InGaZnO4 (amorphous, low density, 5.24 g/cm³), O atom (neighbours Zn at 2.00 Å (which has 5 O), In at 2.04 Å (5 O), In at 2.05 Å (5 O)), defect-free, quenched sample 2, 1 eV broadening, energy scale calibrated to ZnO's measured peak | r2SCAN with a full core hole (remark: such values missed their lab check; a learned potential made the glass) | oxygen K-edge photoabsorption onset (defined by σ reaching 0.25 Mb): 531.07 eV | center of gravity of the O K-edge absorption from 528 to 548 eV: 538.45 eV | photon energy of the 1st of 3 absorption maxima at the oxygen K edge: 533.3 eV | O K-edge photoabsorption peak location (no. 2 of 3): 536.9 eV | O K-edge XAS peak energy E_peak (3rd of 3): 541.9 eV
amorphous In-Ga-Zn oxide (In:Ga:Zn = 2:1:1), O atom (of a hydroxyl; neighbours Zn at 2.01 Å (which has 4 O), In at 2.22 Å (6 O), In at 2.37 Å (7 O); H at 0.967 Å; 0.97 Å from the defect) at interstitial H (charge +1; as a hydroxyl; nearest metals Zn at 2.3 Å, In at 2.6 Å, In at 2.7 Å, In at 2.9 Å and In at 2.9 Å), 1 eV broadening, energy scale calibrated to ZnO's measured peak | LAK with a full core hole on r2SCAN geometries (remark: such values missed their lab check; a learned potential made the glass) | oxygen K-edge photoabsorption onset (defined by σ reaching 0.25 Mb): 533.15 eV | center of gravity of the O K-edge absorption from 528 to 548 eV: 539.31 eV | photon energy of the 1st of 4 absorption maxima at the oxygen K edge: 535.3 eV | O K-edge photoabsorption peak location (no. 2 of 4): 540.0 eV | O K-edge XAS peak energy E_peak (3rd of 4): 542.0 eV | O K-edge XAS peak position (4th of 4 peaks): 546.3 eV
In2O3 in the amorphous state, O atom (neighbours In at 2.16 Å (which has 5 O), In at 2.16 Å (5 O), In at 2.17 Å (5 O), In at 2.24 Å (7 O)), defect-free, quenched sample 1, rearranged to a lower form, 1 eV broadening, energy scale calibrated to ZnO's measured peak | r2SCAN with half a core hole (remark: such values missed their lab check; a learned potential made the glass) | oxygen K-edge photoabsorption onset (defined by σ reaching 0.25 Mb): 531.50 eV | center of gravity of the O K-edge absorption from 528 to 548 eV: 538.56 eV | photon energy of the 1st of 2 absorption maxima at the oxygen K edge: 533.4 eV | O K-edge photoabsorption peak location (no. 2 of 2): 540.2 eV
amorphous oxide of In and Zn in the atomic ratio 1:1, O atom (neighbours Zn at 2.00 Å (which has 4 O), Zn at 2.01 Å (4 O), In at 2.09 Å (5 O), In at 2.25 Å (6 O)), defect-free, quenched sample 4, 1 eV broadening, energy scale calibrated to ZnO's measured peak | r2SCAN with a full core hole (remark: such values missed their lab check; a learned potential made the glass) | oxygen K-edge photoabsorption onset (defined by σ reaching 0.25 Mb): 531.85 eV | center of gravity of the O K-edge absorption from 528 to 548 eV: 538.32 eV | photon energy of the 1st of 2 absorption maxima at the oxygen K edge: 535.2 eV | O K-edge photoabsorption peak location (no. 2 of 2): 538.1 eV
amorphous In-Ga-Zn oxide (In:Ga:Zn = 3:1:2), O atom (neighbours Zn at 1.91 Å (which has 4 O), In at 2.03 Å (4 O), In at 2.12 Å (5 O)), defect-free, quenched sample 3, 1 eV broadening, energy scale calibrated to ZnO's measured peak | LAK with a full core hole on r2SCAN geometries (remark: such values missed their lab check; a learned potential made the glass) | oxygen K-edge photoabsorption onset (defined by σ reaching 0.25 Mb): 531.42 eV | center of gravity of the O K-edge absorption from 528 to 548 eV: 538.32 eV | photon energy of the 1st of 2 absorption maxima at the oxygen K edge: 533.3 eV | O K-edge photoabsorption peak location (no. 2 of 2): 535.7 eV
amorphous indium gallium zinc oxide with an atomic ratio of In:Ga:Zn = 2:1:2, O atom (neighbours Ga at 1.86 Å (which has 4 O), Ga at 2.04 Å (5 O), Zn at 2.12 Å (4 O), In at 2.24 Å (6 O)), defect-free, quenched sample 2, 1 eV broadening, energy scale calibrated to ZnO's measured peak | r2SCAN with a full core hole (remark: such values missed their lab check; a learned potential made the glass) | oxygen K-edge photoabsorption onset (defined by σ reaching 0.25 Mb): 532.63 eV | center of gravity of the O K-edge absorption from 528 to 548 eV: 538.70 eV | photon energy of the 1st of 2 absorption maxima at the oxygen K edge: 534.8 eV | O K-edge photoabsorption peak location (no. 2 of 2): 541.8 eV
amorphous In-Ga-Zn oxide (In:Ga:Zn = 1:1:2), O atom (neighbours Ga at 1.85 Å (which has 4 O), Zn at 1.96 Å (4 O), Zn at 2.06 Å (4 O), In at 2.27 Å (6 O); 2.86 Å from the defect) at an O vacancy (charge +2; the missing O was bonded to 1 In, 1 Ga and 2 Zn; nearest metals Zn at 2.4 Å, In at 2.4 Å, Zn at 2.6 Å, Ga at 2.8 Å and Ga at 3.6 Å), 1 eV broadening, energy scale calibrated to ZnO's measured peak | r2SCAN with a full core hole (remark: such values missed their lab check; a learned potential made the glass; includes a lasting rearrangement of the glass) | oxygen K-edge photoabsorption onset (defined by σ reaching 0.25 Mb): 532.04 eV | center of gravity of the O K-edge absorption from 528 to 548 eV: 538.75 eV | photon energy of the 1st of 4 absorption maxima at the oxygen K edge: 534.0 eV | O K-edge photoabsorption peak location (no. 2 of 4): 536.4 eV | O K-edge XAS peak energy E_peak (3rd of 4): 538.3 eV | O K-edge XAS peak position (4th of 4 peaks): 543.2 eV
amorphous indium gallium zinc oxide with an atomic ratio of In:Ga:Zn = 5:1:6, O atom (of a hydroxyl; neighbours Zn at 2.10 Å (which has 4 O), In at 2.28 Å (5 O), In at 2.36 Å (6 O); H at 0.998 Å; 1.0 Å from the defect) at interstitial H (charge +1; as a hydroxyl; nearest metals Zn at 2.5 Å, In at 2.6 Å, In at 2.7 Å, In at 3.1 Å and Ga at 3.2 Å), 1 eV broadening, energy scale calibrated to ZnO's measured peak | LAK with a full core hole on r2SCAN geometries (remark: such values missed their lab check; a learned potential made the glass) | oxygen K-edge photoabsorption onset (defined by σ reaching 0.25 Mb): 532.82 eV | center of gravity of the O K-edge absorption from 528 to 548 eV: 539.34 eV | photon energy of the 1st of 2 absorption maxima at the oxygen K edge: 534.4 eV | O K-edge photoabsorption peak location (no. 2 of 2): 538.5 eV